Au3In3BiSb2(11-20) [P3m1], film thickness 9.3 Å by hybrid DFT (HSE06) → work function 4.30 eV
Ti2PtNiAl2 [P-6m2], (11-20) surface, 6.5 Å film by DFT-PBEsol → work function 4.76 eV
Y6GaAs2, (10-10)-oriented film, approximately 14 Å thick, indexed in the unit cell of the ordered structure by hybrid DFT (HSE06) → work function 2.91 eV
Ba2PtPd [P21/m], (100) surface, 5.7 Å film by DFT (r2SCAN) (remark: doubtful) → work function 1.75 eV
MgLaAu2Zn2(11-20) [P-3m1], film thickness 4.5 Å by AM05 → work function 3.53 eV
Ti2ZnAl3(10-10) [P6_3/mmc], film thickness 13.3 Å by DFT (r2SCAN) → work function 4.17 eV
Y3Pd2Al [P4/mmm], (110) surface, 7.3 Å film by DFT (r2SCAN) → work function 3.39 eV
D024 ZrPt3 [P63/mmc], (0001) surface, 11.5 Å film by DFT (r2SCAN) (remark: doubtful: the differences between the cells may be largely numerical noise or rounding) → work function 4.99 eV